Simulation summary

ωB97M-V/SMD//B3LYP-D4 gives the aqueous cleavage of the Si-H bond of Si(SiH3)(NH2)(OH)-H (a cluster model of silicon with nitrogen) by F⁻ (3 further explicit waters, etchant at 1 mol/L, associative path) (remark: this method missed its lab check) a Gibbs energy barrier at 25 °C (largest rise from the reactants or any minimum reached first) of 68.7 kJ/mol, a log10 of the Eyring rate per bond in s⁻¹ (25 °C, 1 mol/L of etchant) of 0.8 and a log10 of the second-order Eyring rate constant per bond in L mol⁻¹ s⁻¹ (25 °C, dilute limit) of 0.8.
PBE0-D3(BJ)/SMD//B3LYP-D4 gives oxidation by aqueous HO2⁻ of the Ge–Ge bond in germanium modeled as a Ge(GeH3)3–GeH3 cluster (3 further explicit waters, etchant at 1 mol/L, an alternative to the lowest path found, one-step oxidation) (remark: this method missed its lab check; ωB97M-V's barriers for Ge and SiGe are far above those from measured etch rates) a Gibbs energy barrier at 25 °C (largest rise from the reactants or any minimum reached first) of 107.5 kJ/mol.
ωB97M-V/SMD//B3LYP-D4 predicts that HF attack on a Si(OH)3-OSiF3 cluster representing SiO2 with Si–O bond rupture in aqueous medium (3 further explicit waters, etchant at 1 mol/L, associative path) (remark: this method missed its lab check) has a Gibbs energy barrier at 25 °C (largest rise from the reactants or any minimum reached first) of 40.9 kJ/mol, a log10 of the Eyring rate per bond in s⁻¹ (25 °C, 1 mol/L of etchant) of 5.6 and a log10 of the second-order Eyring rate constant per bond in L mol⁻¹ s⁻¹ (25 °C, dilute limit) of 5.6.
PBE0-D3(BJ)/SMD//B3LYP-D4 gives the scission of the Si-N bond of Si(OH)3-NH2 (a Si3N4 model cluster) by HF2⁻ in aqueous solution (3 further explicit waters, etchant at 1 mol/L, associative path) (remark: this method missed its lab check; ωB97M-V's Si-N barriers are far below those from measured etch rates) a Gibbs energy barrier at 25 °C (largest rise from the reactants or any minimum reached first) of 31.4 kJ/mol and a log10 of the Eyring rate per bond in s⁻¹ (25 °C, 1 mol/L of etchant) of 7.3.
ωB97M-V/C-PCM//B3LYP-D4 predicts that Si–O bond cleavage in SiF3-OSiH3 (SiO2 cluster model) by HF with HCl in aqueous solution (3 further explicit waters, etchant at 1 mol/L, its parts already together, associative path) (remark: this method missed its lab check) has a Gibbs energy barrier at 25 °C (largest rise from the reactants or any minimum reached first) of 62.2 kJ/mol and a log10 of the Eyring rate per bond in s⁻¹ (25 °C, 1 mol/L of preassociated etchant) of 1.9.
PBE0-D3(BJ)/SMD//B3LYP-D4 gives Si–Si hydrolysis of Si(SiH3)F2-SiH3 (silicon cluster model, aqueous, NH3-assisted) (3 further explicit waters, etchant at 1 mol/L, associative path) (remark: this method missed its lab check) a Gibbs energy barrier at 25 °C (largest rise from the reactants or any minimum reached first) of 44.7 kJ/mol and a log10 of the Eyring rate per bond in s⁻¹ (25 °C, 1 mol/L of etchant) of 5.0.
LC-ωPBE-D3(BJ)/SMD//B3LYP-D4 gives H3PO4-assisted hydrolysis of the Si-O bond in Si(OH)3-OB(OH)2 (a borosilicate glass cluster model) in aqueous solution (3 further explicit waters, etchant at 1 mol/L, associative path) (remark: this method missed its lab check) a Gibbs energy barrier at 25 °C (largest rise from the reactants or any minimum reached first) of 70.7 kJ/mol and a log10 of the Eyring rate per bond in s⁻¹ (25 °C, 1 mol/L of etchant) of 0.4.
PBE0-D3(BJ)/SMD//B3LYP-D4 gives the aqueous cleavage of the W-O bond of WO2(OH)-OWO2OH (a cluster model of WO3) by HF2⁻ with NH4⁺ (3 further explicit waters, etchant at 1 mol/L, its parts already together, a path on which the metal first binds the new group) (remark: this method missed its lab check; the metal has fewer neighbors than in many solids, so may react far more easily than its film; the metal may hold too few waters; ωB97M-V's barriers on metals are below measured ones; forms with a further bridge, which can be much lower, were left out) a Gibbs energy barrier at 25 °C (largest rise from the reactants or any minimum reached first) of 47.3 kJ/mol and a log10 of the Eyring rate per bond in s⁻¹ (25 °C, 1 mol/L of preassociated etchant) of 4.5.
ωB97M-V/SMD//B3LYP-D4 predicts that the aqueous cleavage of the Ge-Ge bond of GeH2(GeH3)-GeH3 (a cluster model of germanium) by HF with H3O⁺ (3 further explicit waters, etchant at 1 mol/L, its parts already together, an alternative to the lowest path found, dissociative path) (remark: this method missed its lab check; rough, as a constrained structure stands in for a saddle; ωB97M-V's barriers for Ge and SiGe are far above those from measured etch rates) has a Gibbs energy barrier at 25 °C (largest rise from the reactants or any minimum reached first) of 180.5 kJ/mol.
r2SCAN-D4/SMD//B3LYP-D4 gives F⁻-mediated splitting of Ge(SiH3)(OH)2-SiH3 (SiGe model cluster) at its Ge–Si bond under aqueous conditions (6 further explicit waters, etchant at 1 mol/L, an alternative to the lowest path found, associative path) (remark: this method missed its lab check; rough, as a constrained structure stands in for a saddle; ωB97M-V's barriers for Ge and SiGe are far above those from measured etch rates) a Gibbs energy barrier at 25 °C (largest rise from the reactants or any minimum reached first) of 124.7 kJ/mol.
r2SCAN-D4/SMD//B3LYP-D4 gives the Si(SiH3)(OH)2-SiH3 + HO2⁻ reaction in water (Si–Si bond oxidation, silicon cluster model) (3 further explicit waters, etchant at 1 mol/L, multistep oxidation) (remark: this method missed its lab check) a Gibbs energy barrier at 25 °C (largest rise from the reactants or any minimum reached first) of 34.3 kJ/mol and a log10 of the Eyring rate per bond in s⁻¹ (25 °C, 1 mol/L of etchant) of 6.8.
ωB97M-V/C-PCM//B3LYP-D4 gives Si–Si scission by F⁻(aq) at Si(OH)2-Si in a Si(100) cluster model (edge site, H-terminated Si10 cage) (3 further explicit waters, etchant at 1 mol/L, associative path) (remark: this method missed its lab check) a Gibbs energy barrier at 25 °C (largest rise from the reactants or any minimum reached first) of 32.6 kJ/mol and a log10 of the Eyring rate per bond in s⁻¹ (25 °C, 1 mol/L of etchant) of 7.1.